Calculated properties

| crystal | case | method | remark | result |
|---|---|---|---|---|
| NH₂N* → NHN* + H* on Rh(100) | - | harmonic transition-state theory on rev-vdW-DF2 | this method missed its lab check on barriers | log10(kf/s⁻¹) at 200 °C 5.4; log10(kf/s⁻¹) at 300 °C 6.5; log10(kf/s⁻¹) at 400 °C 7.3; log10 of the reverse rate constant in s⁻¹ at 300 °C, per site at unit coverages 1.0 |
| CHCCCC* dissociation into CHCCC* and C* on the Al/Ru-terminated RuAl(110) surface | - | harmonic transition-state theory on r2SCAN+rVV10//rev-vdW-DF2 | the same calculation in rev-vdW-DF2 missed its lab check on barriers; the slab's lower magnetic state isn't used | log10(kf/s⁻¹) at 200 °C 2.5; log10(kf/s⁻¹) at 300 °C 4.4; log10(kf/s⁻¹) at 400 °C 5.8; log10 of the reverse rate constant in s⁻¹ at 300 °C, per site at unit coverages -0.9 |
| reaction Al(C₂H₅)₃* → Al(C₂H₅)₂* + C₂H₅* on Al/Rh-terminated RhAl(110) precovered with 4.0 C₂H₅ per nm² | 1.01 nm² of surface per periodic cell | harmonic transition-state theory on r2SCAN+rVV10//rev-vdW-DF2 | the same calculation in rev-vdW-DF2 missed its lab check on clean surfaces' barriers; it may split as it lands; the barrier may be too high, as the path starts above the reactants' lowest state; the layer rearranges into a higher form than its reference, and a lower one may exist; the saddle is mainly another motion than the bond's breaking; may be too fast, as any rise to the separated fragments isn't counted | log10(kf/s⁻¹) at 200 °C 5.5; log10(kf/s⁻¹) at 300 °C 6.7; log10(kf/s⁻¹) at 400 °C 7.5 |
| reaction Ir(cod)(Cp)* + O* → Ir(cyclo[CCHCHCHCH])(cod)* + OH* on Ir(111) precovered with 7.4 O per nm² | 1.61 nm² cell, cod: 1,5-cyclooctadiene | harmonic transition-state theory on RPBE//rev-vdW-DF2 | a lower path, on which other bonds change too, may exist; may be too fast, as any rise to the separated fragments isn't counted | log10 of the site-normalized forward rate constant in s⁻¹ at unit coverages, 200 °C 5.5; log10 of the site-normalized forward rate constant in s⁻¹ at unit coverages, 300 °C 6.8; log10 of the site-normalized forward rate constant in s⁻¹ at unit coverages, 400 °C 7.8 |
| HCOOH* → COOH* + H* on Ru(101̄5) precovered with 1.2 dmbd nm⁻² | 1.69 nm² cell, dmbd: 2,3-dimethylbutadiene | harmonic transition-state theory on optB88-vdW//rev-vdW-DF2 | the same calculation in rev-vdW-DF2 missed its lab check on clean surfaces' barriers; an adsorbed state may be short-lived | log10(kf/s⁻¹) at 200 °C 8.9; log10(kf/s⁻¹) at 300 °C 9.6; log10(kf/s⁻¹) at 400 °C 10.1 |
| reaction MoCp(CO)2(NO)* → MoCp(CO)(NO)* + CO* on Mo(321) precovered with 10.8 H per nm² | 1.67 nm² of surface per periodic cell | harmonic transition-state theory on rev-vdW-DF2 | this method missed its lab check on clean surfaces' barriers; an adsorbed state may be short-lived; may be too fast, as any rise to the separated fragments isn't counted | log10(kf/s⁻¹) at 200 °C 8.5; log10(kf/s⁻¹) at 300 °C 9.3; log10(kf/s⁻¹) at 400 °C 9.9 |
| elementary step CoH(PF₃)₄* → CoH(PF₃)₃* + PF₃* over the Co/Si termination of CoSi(100) after deposition of 20.5 Co atoms per nm² | 1.56 nm² of surface per periodic cell | harmonic transition-state theory on r2SCAN+rVV10//rev-vdW-DF2 | the same calculation in rev-vdW-DF2 missed its lab check on clean surfaces' barriers; the energy of spin polarization is rev-vdW-DF2's; it may split as it lands; the path may rise further; only an estimate, as no saddle converged; the slab's lower magnetic state isn't used; may be too fast, as any rise to the separated fragments isn't counted; further bonds break past the saddle | log10(kf/s⁻¹) at 200 °C 8.9; log10(kf/s⁻¹) at 300 °C 9.6; log10(kf/s⁻¹) at 400 °C 10.1 |
| reaction Si₃H₈* → SiH₃SiH₂* + SiH₃* on Ni/Si-terminated NiSi(111) precovered with 1.3 iPr-amd per nm² | 1.54 nm² cell, iPr-amd: N,N'-diisopropylacetamidinate | harmonic transition-state theory on r2SCAN+rVV10//rev-vdW-DF2 | the same calculation in rev-vdW-DF2 missed its lab check on clean surfaces' barriers; an adsorbed state may be short-lived; only a state on top of the layer, and a chemisorbed one may have been missed; it may split as it lands; the layer rearranges into a higher form than its reference, and a lower one may exist | log10(kf/s⁻¹) at 200 °C 9.9; log10(kf/s⁻¹) at 300 °C 10.1; log10(kf/s⁻¹) at 400 °C 10.2 |
| dissociation of adsorbed SiHCl₃ into SiCl₃* and H* on Si-terminated TaSi₂(101̄2) bearing 7.9 CH₃ per nm² | 1.53 nm² of surface per periodic cell | harmonic transition-state theory on optB88-vdW//rev-vdW-DF2 | the same calculation in rev-vdW-DF2 missed its lab check on clean surfaces' barriers; the surface itself rearranges; the layer has a lower arrangement that the search missed; the barrier may be too low, as DFT didn't follow the whole path; may be too fast, as any rise to the separated fragments isn't counted | log10(kf/s⁻¹) at 200 °C 2.4; log10(kf/s⁻¹) at 300 °C 4.3; log10(kf/s⁻¹) at 400 °C 5.6 |
| reaction cyclo[C(CH2)CCHCHCH]* → cyclo[C(CH)CCHCHCH]* + H* on Si-terminated PtSi(011) (axes b < a < c) precovered with 15.8 Si per nm² | 1.58 nm² of surface per periodic cell | harmonic transition-state theory on optB88-vdW//rev-vdW-DF2 | the same calculation in rev-vdW-DF2 missed its lab check on clean surfaces' barriers; the surface itself rearranges; the layer rearranges into a higher form than its reference, and a lower one may exist; the search may have missed a lower arrangement of the layer | log10(kf/s⁻¹) at 200 °C 1.2; log10(kf/s⁻¹) at 300 °C 3.3; log10(kf/s⁻¹) at 400 °C 4.7 |
| the reaction CH2C(CH2)N* → CH2CN* + CH2* on Hf/N-terminated HfN(100) | - | harmonic transition-state theory on rev-vdW-DF2 | this method missed its lab check on barriers | log10(kf/s⁻¹) at 200 °C -1.0; log10(kf/s⁻¹) at 300 °C 1.6; log10(kf/s⁻¹) at 400 °C 3.4; log10 of the reverse rate constant in s⁻¹ at 300 °C, per site at unit coverages 5.2 |
| SiF₃I* dissociation to SiF₂I* + F* over Si-terminated HfSi(210) (lattice constants b < c < a) | - | harmonic transition-state theory on RPBE//rev-vdW-DF2 | only an estimate, as no saddle converged | log10(kf/s⁻¹) at 200 °C 4.2; log10(kf/s⁻¹) at 300 °C 5.5; log10(kf/s⁻¹) at 400 °C 6.4; log10 of the reverse rate constant in s⁻¹ at 300 °C, per site at unit coverages -4.7; log10 of the reaction probability per gas-surface collision at 300 °C -10.5 |
| SiHF₃* → SiF₃* + H* on Pt(111) | - | harmonic transition-state theory on RPBE//rev-vdW-DF2 | the path may rise further; it probably has a faster way to split; only an estimate, as no saddle converged; the reactant is unbound in this method, so this means little | log10(kf/s⁻¹) at 200 °C 5.0; log10(kf/s⁻¹) at 300 °C 6.1; log10(kf/s⁻¹) at 400 °C 6.9 |
| dissociation of adsorbed NO into adsorbed N and O on Al-terminated NiAl(100) | - | harmonic transition-state theory on rev-vdW-DF2 | this method missed its lab check on barriers | log10(kf/s⁻¹) at 200 °C 12.8; log10(kf/s⁻¹) at 300 °C 12.8; log10(kf/s⁻¹) at 400 °C 12.9; log10 of the reverse rate constant in s⁻¹ at 300 °C, per site at unit coverages -11.2 |
| cleavage of chlorine from surface-bound Al(CH₃)Cl₂, with Al(CH₃)Cl and Cl both staying adsorbed, on Ni₂Al₃(101̄1) terminated by aluminum | - | harmonic transition-state theory on optB88-vdW//rev-vdW-DF2 | the same calculation in rev-vdW-DF2 missed its lab check on barriers | log10(kf/s⁻¹) at 200 °C 9.1; log10(kf/s⁻¹) at 300 °C 9.8; log10(kf/s⁻¹) at 400 °C 10.3; log10 of the reverse rate constant in s⁻¹ at 300 °C, per site at unit coverages 11.3; log10 of the reaction probability per gas-surface collision at 300 °C 0.0 |
| Mo((CH₃)₃CN)2(NH₃)* → Mo((CH₃)₃CN)2* + NH₃* on Mo/N-terminated β-Mo₂N(001) | - | harmonic transition-state theory on r2SCAN+rVV10//rev-vdW-DF2 | the same calculation in rev-vdW-DF2 missed its lab check on barriers; the program warned about an electronic state | log10(kf/s⁻¹) at 200 °C 11.5; log10(kf/s⁻¹) at 300 °C 11.9; log10(kf/s⁻¹) at 400 °C 12.2; log10 of the reverse rate constant in s⁻¹ at 300 °C, per site at unit coverages 4.7 |
| dissociation of adsorbed AlFI₂ into AlFI* and I* on Al-terminated ZrAl₃(110) (D0₂₃ structure) | - | harmonic transition-state theory on RPBE//rev-vdW-DF2 | - | log10(kf/s⁻¹) at 200 °C 11.5; log10(kf/s⁻¹) at 300 °C 11.6; log10(kf/s⁻¹) at 400 °C 11.8; log10 of the reverse rate constant in s⁻¹ at 300 °C, per site at unit coverages 10.7; log10 of the reaction probability per gas-surface collision at 300 °C 0.0 |
| the reaction Si2H6* + Cl* → SiH3SiH2* + HCl* on Si-terminated Mo3Si(110) precovered with 8.9 Cl per nm² | 1.35 nm² cell | harmonic transition-state theory on rev-vdW-DF2 | this method missed its lab check on clean surfaces' barriers; an adsorbed state may be short-lived; the layer rearranges into a higher form than its reference, and a lower one may exist; the barrier may be too high, as the path starts above the reactants' lowest state; the surface itself rearranges | log10 of the site-normalized forward rate constant in s⁻¹ at unit coverages, 200 °C -6.0; log10 of the site-normalized forward rate constant in s⁻¹ at unit coverages, 300 °C -3.1; log10 of the site-normalized forward rate constant in s⁻¹ at unit coverages, 400 °C -1.1 |
| reaction Al(C2H5)(hfac)* → Al(hfac)* + C2H5* on Al/Cu-terminated θ-CuAl2(101) | hfac: hexafluoroacetylacetonate | harmonic transition-state theory on rev-vdW-DF2 | this method missed its lab check on barriers | log10(kf/s⁻¹) at 200 °C 4.1; log10(kf/s⁻¹) at 300 °C 5.6; log10(kf/s⁻¹) at 400 °C 6.7; log10 of the reverse rate constant in s⁻¹ at 300 °C, per site at unit coverages 9.9 |
| surface reaction AlH(CH₃)₂* → Al(CH₃)₂* + H* over Al₃Sc(111) (Al/Sc termination) at an acac coverage of 2.5 per nm² | 2.03 nm² cell, acac: acetylacetonate | harmonic transition-state theory on optB88-vdW//rev-vdW-DF2 | the same calculation in rev-vdW-DF2 missed its lab check on clean surfaces' barriers; the layer rearranges into a higher form than its reference, and a lower one may exist | log10(kf/s⁻¹) at 200 °C 9.5; log10(kf/s⁻¹) at 300 °C 10.1; log10(kf/s⁻¹) at 400 °C 10.5; log10 of the reverse rate constant in s⁻¹ at 300 °C, per site at unit coverages 4.4; log10 of the reactive sticking coefficient at 300 °C, neglecting site blocking by the layer 0.0 |
| the reaction CH3NC(CH3)O* + O* → CH3C(O)NCH2* + OH* on Co(0001) | - | harmonic transition-state theory on RPBE//rev-vdW-DF2 | - | log10 of the site-normalized forward rate constant in s⁻¹ at unit coverages, 200 °C -0.7; log10 of the site-normalized forward rate constant in s⁻¹ at unit coverages, 300 °C 1.6; log10 of the site-normalized forward rate constant in s⁻¹ at unit coverages, 400 °C 3.3; log10 of the reverse rate constant in s⁻¹ at 300 °C, per site at unit coverages 5.3 |
| SiBrCH₃* → SiCH₃* + Br* on W(110) | - | harmonic transition-state theory on optB88-vdW//rev-vdW-DF2 | the same calculation in rev-vdW-DF2 missed its lab check on barriers; no saddle, as the path falls straight to the products | log10(kf/s⁻¹) at 200 °C 12.1; log10(kf/s⁻¹) at 300 °C 12.4; log10(kf/s⁻¹) at 400 °C 12.5; log10 of the reverse rate constant in s⁻¹ at 300 °C, per site at unit coverages -22.3 |
| reaction Al(C2H5)(hfac)* → Al(hfac)* + C2H5* on Al/Cu-terminated η2-CuAl(001) (axes b < c < a) | hfac: hexafluoroacetylacetonate | harmonic transition-state theory on RPBE//rev-vdW-DF2 | - | log10(kf/s⁻¹) at 200 °C -5.5; log10(kf/s⁻¹) at 300 °C -2.3; log10(kf/s⁻¹) at 400 °C -0.1; log10 of the reverse rate constant in s⁻¹ at 300 °C, per site at unit coverages 2.9 |
| elementary step *SiH₃Br → *SiH₃ + *Br on the Si/Ti-terminated (131) facet of TiSi₂ (C54 structure, a < b < c) | - | harmonic transition-state theory on RPBE//rev-vdW-DF2 | the saddle has no imaginary mode on a rigid slab; it probably has a faster way to split; the saddle is mainly another motion than the bond's breaking | log10(kf/s⁻¹) at 200 °C 7.6; log10(kf/s⁻¹) at 300 °C 8.5; log10(kf/s⁻¹) at 400 °C 9.1; log10 of the reverse rate constant in s⁻¹ at 300 °C, per site at unit coverages -1.8; log10 of the reaction probability per gas-surface collision at 300 °C -1.5 |